Computed values

Task: estimate the r²SCAN result for MgCrF5 (C2/c, no. 15) (with the lattice vectors of MnCrF5) (remark: doubtful).
Answer: CBM effective mass 2.19 m₀

Task: estimate the HSE result for Nb2Mo5 (C2/m, no. 12) ((001) biaxial strain, ε = -1.5%).
Answer: mean atomic volume 15.7 Å³/atom

Task: estimate the r²SCAN result for Ba2Pd6GaAs (R-3m, no. 166) (remark: doubtful: the average over energy may be far from the value at the Fermi level itself, and can even change the other way).
Answer: N(E) within ~0.2 eV of EF 0.291 states/eV per atom

Q: What does r²SCAN give for V2MoSn (Ama2, no. 40) ((010)-plane biaxial strain: +1.5%, cell clamped out of plane) (remark: doubtful: the average over energy may be far from the value at the Fermi level itself, and can even change the other way)?
A: The N(E) within ~0.2 eV of EF is 0.534 states/eV per atom.

Q: What does r²SCAN give for ordered Hg0.5Zn0.5S0.5Se0.5 (P6_3mc, no. 186)?
A: The reciprocal of the direction-averaged inverse hole effective mass is 0.198 m₀.

Task: estimate the M05-2X result for Ca2LaRuO6 (P-1, no. 2).
Answer: highest spin moment of any atom 2.420 Bohr magnetons

Task: estimate the r²SCAN+rVV10 result for MnBr3 (R-3) (spins ferromagnetic).
Answer: mean atomic volume 27.0 Å³/atom

Q: What does rVV10 give for C15Bi2O15W3 (P-1, no. 2) (under 0.5 GPa pressure) (remark: doubtful: the cell isn't fully relaxed; without LO-TO splitting)?
A: The highest-frequency Γ mode without LO–TO splitting is 2044 cm⁻¹.

Task: estimate the GLLB-SC result for MgSbTe2Br (C2/m, no. 12).
Answer: CBM effective mass 0.29 m₀

Q: What does HSE give for MoNbSe2Te2 (P3m1, no. 156)?
A: The N(E) within ~0.2 eV of EF is 0.475 states/eV per atom.

Task: estimate the r²SCAN result for PbMg5Se4Te2 (P3m1, no. 156).
Answer: calculated Eg^dir 1.930 eV

Measurements on unstrained SiO2 (hexagonal, P3121) find a band gap of 8.9 eV (direct).
Task: estimate the HSE result for beta-cristobalite SiO2 (I-42d, no. 122) (strained +2.25% in shear between [100] and [001]).
Answer: calculated energy gap 7.56 eV

Q: What does GGA-PBEsol give for YZr2Rh4Zn (R-3m, no. 166) (with the lattice vectors of ScZr2Rh4Zn)?
A: The calculated energy gap is 0.00 eV.

Q: What does rev-vdW-DF2 give for CuH4WNTe4 (I-4)?
A: The formation energy per atom is -0.08 eV/atom.

Task: estimate the GGA-PBEsol result for Pt4NiCu5 (P4/mmm).
Answer: mean atomic volume 12.8 Å³/atom

Task: estimate the MACE-MPA-0 (machine-learned potential) result for HfNb4CN4 (R3m, no. 160).
Answer: C11 301.3 GPa, C12 322.9 GPa, C13 247.4 GPa, C33 373.8 GPa and C44 -130.6 GPa